Computed values

amorphous In-Ga-O with In:Ga = 2:1, In atom (bonded to 5 O; 3.94 Å from the defect) at an O vacancy (charge +2; the missing O was bonded to 3 In; nearest metals In at 2.3 Å, In at 2.6 Å, Ga at 2.9 Å, In at 3.3 Å and Ga at 3.4 Å); LAK on r2SCAN geometries (remark: such values missed their lab check, which had only other elements; a learned potential made the glass); quadrupole coupling C_Q of ¹¹⁵In: 112 MHz
a-In–Ga–Zn–O with cation ratio In:Ga:Zn = 2:1:1, In atom (bonded to 6 O; 3.97 Å from the defect) at an O vacancy with one H 2.3 Å away (charge -1; as H on metal; the missing O was bonded to 1 In, 1 Ga and 1 Zn; the metals nearest to the vacant site are Ga at 1.6 Å, In at 1.8 Å, Zn at 2.6 Å, Zn at 2.9 Å and Ga at 3.4 Å); r2SCAN (remark: such values missed their lab check, which had only other elements; a learned potential made the glass; metals trap two of the electrons, and in HSE06 such forms are almost never as stable as charge +1); quadrupole coupling C_Q of ¹¹⁵In: 251 MHz; field-gradient asymmetry η: 0.63
a-In–Ga–Zn–O with cation ratio In:Ga:Zn = 4:1:1, In atom (bonded to 6 O at 2.13 to 2.35 Å), quenched, defect-free, sample ID 7; r2SCAN (remark: such values missed their lab check, which had only other elements; a learned potential made the glass); quadrupole coupling C_Q of ¹¹⁵In: -123 MHz; field-gradient asymmetry η: 0.56
amorphous In-Ga-Zn oxide (In:Ga:Zn = 1:2:1), In atom (bonded to 6 O at 2.04 to 2.41 Å), defect-free, quenched sample 8; HSE06 on r2SCAN geometries (remark: such values missed their lab check, which had only other elements; a learned potential made the glass); quadrupole coupling C_Q of ¹¹⁵In: -331 MHz
a-In–Ga–Zn–O with cation ratio In:Ga:Zn = 10:1:1, In atom (bonded to 6 O at 2.02 to 2.36 Å), quenched, defect-free, sample ID 5; HSE06 on r2SCAN geometries (remark: such values missed their lab check, which had only other elements; a learned potential made the glass); quadrupole coupling C_Q of ¹¹⁵In: -330 MHz
a-In–Ga–Zn–O with cation ratio In:Ga:Zn = 3:1:1, In atom (bonded to 5 O and 1 H; to 6 O without the defect; 2.17 Å from the defect) at an O vacancy holding one H (charge +1; as H on metal; the missing O was bonded to 2 In, 1 Ga and 1 Zn; nearest metals Ga at 1.7 Å, In at 2.2 Å, In at 2.3 Å, Zn at 2.7 Å and Ga at 3.2 Å); LAK on r2SCAN geometries (remark: such values missed their lab check, which had only other elements; a learned potential made the glass; includes a lasting rearrangement of the glass); quadrupole coupling C_Q of ¹¹⁵In: 230 MHz
amorphous In2O3, In atom (bonded to 6 O; 3.48 Å from the defect) at an O vacancy (charge +2; the missing O was bonded to 4 In; nearest metals In at 2.5 Å, In at 2.5 Å, In at 2.5 Å, In at 2.7 Å and In at 3.5 Å); LAK on r2SCAN geometries (remark: such values missed their lab check, which had only other elements; a learned potential made the glass); quadrupole coupling C_Q of ¹¹⁵In: -112 MHz
amorphous In-Zn-O with In:Zn = 1:3, In atom (bonded to 5 O; 2.92 Å from the defect) at interstitial H (charge -1; as a hydroxyl; nearest metals Zn at 2.4 Å, Zn at 2.4 Å, Zn at 2.7 Å, Zn at 2.8 Å and Zn at 2.9 Å); r2SCAN (remark: such values missed their lab check, which had only other elements; a learned potential made the glass; it may ionize in a larger cell; metals trap two of the electrons, and in HSE06 such forms are almost never as stable as charge +1; includes a lasting rearrangement of the glass); quadrupole coupling C_Q of ¹¹⁵In: 148 MHz; field-gradient asymmetry η: 0.61
amorphous In-Ga-O with In:Ga = 1:2, In atom (bonded to 5 O at 2.08 to 2.19 Å), quenched, defect-free, sample ID 3; HSE06 on r2SCAN geometries (remark: such values missed their lab check, which had only other elements; a learned potential made the glass); quadrupole coupling C_Q of ¹¹⁵In: 217 MHz
a-In–Ga–Zn–O with cation ratio In:Ga:Zn = 3:2:1, In atom (bonded to 6 O; 3.61 Å from the defect) at an O vacancy holding one H (charge -1; as H on metal; the missing O was bonded to 1 In, 1 Ga and 1 Zn; nearest metals In at 1.9 Å, Ga at 2.0 Å, Zn at 2.4 Å, In at 2.5 Å and Ga at 3.0 Å); HSE06 on r2SCAN geometries (remark: such values missed their lab check, which had only other elements; a learned potential made the glass; it may ionize in a larger cell; metals trap two of the electrons, and in HSE06 such forms are almost never as stable as charge +1; includes a lasting rearrangement of the glass); quadrupole coupling C_Q of ¹¹⁵In: 167 MHz
amorphous In-Ga-O with In:Ga = 1:1, In atom (bonded to 5 O; 3.96 Å from the defect) at an O vacancy (charge 0; the missing O was bonded to 3 Ga; nearest metals Ga at 1.5 Å, Ga at 1.6 Å, Ga at 2.4 Å, In at 3.4 Å and Ga at 3.4 Å); r2SCAN (remark: such values missed their lab check, which had only other elements; a learned potential made the glass; the sign means little, as η is near 1); quadrupole coupling C_Q of ¹¹⁵In: 193 MHz; field-gradient asymmetry η: 0.93
a-In–Ga–Zn–O with cation ratio In:Ga:Zn = 5:1:6, In atom (bonded to 5 O; 3.84 Å from the defect) at an O vacancy holding one H (charge +1; as H on metal; the missing O was bonded to 4 Zn; nearest metals Zn at 1.9 Å, Zn at 1.9 Å, Zn at 1.9 Å, Zn at 2.2 Å and Ga at 3.4 Å); HSE06 on r2SCAN geometries (remark: such values missed their lab check, which had only other elements; a learned potential made the glass); quadrupole coupling C_Q of ¹¹⁵In: -226 MHz